1. amorphous In-Ga-Zn oxide (In:Ga:Zn = 1:3:6), O atom (bonded to 1 Ga and 2 Zn; 3.03 Å from the defect) at an O vacancy (charge 0; the missing O was bonded to 4 Zn; nearest metals Zn at 1.6 Å, Zn at 1.8 Å, Zn at 1.9 Å, Zn at 2.6 Å and Ga at 3.5 Å): DFT (r2SCAN) (remark: not checked against measurements; a learned potential made the glass; with the core hole its sign may differ) initial-state ΔBE(O 1s) vs. the O mean in the defect-free film 0.08 eV, initial-state ΔBE(O 1s) vs. the same atom without the defect 0.18 eV
2. adsorbate-free Ag(111) surface, ordered monolayer of the carboxylic acid C7H5F9O2 (R-COOH → RCOO* + ½ H2, R = 1H,1H,2H,2H-perfluorohexyl), 2.32 molecules per nm², 1 per cell: rev-vdW-DF2 (remark: this kind of calculation missed its lab check; such tilts were far too large) tail tilt angle θ from the surface normal 76 degrees
3. amorphous LaAlO3, one H2 molecule, at one cell's lowest site, centred 2.34 Å from the nearest atom of the undisturbed glass, closest contact H to O 2.10 Å: PBE0-D3(BJ) on r²SCAN+rVV10 geometries (remark: not checked against measurements; a learned potential made the glass) solution energy E_sol (gas-phase reference, negative = bound) -0.04 eV
4. amorphous HfO2 slab, bare before 5.0 HBr per nm² were added, recoil ejection of H2O from the surface, kick along the outward normal to the group H2O as a whole, which has 1 O-Hf bond to the surface and whose O lies 3.60 Å below the highest atom, 1.19 nm² cell at 0 K, one trajectory after a recoil of 4.162 eV: r²SCAN molecular dynamics (remark: may be off, as the trajectory didn't conserve energy well; a learned potential made the glass) H2O center-of-mass kinetic energy along the surface normal at 8.03 fs 3.69 eV, H2O center-of-mass kinetic energy along the surface normal at 17.26 fs 2.38 eV, H2O center-of-mass kinetic energy along the surface normal at 28.34 fs 1.19 eV, H2O center-of-mass kinetic energy along the surface normal at 46.98 fs 0.22 eV, H2O center-of-mass kinetic energy along the surface normal at 93.32 fs 0.28 eV, H2O center-of-mass kinetic energy along the surface normal at 120.32 fs 0.34 eV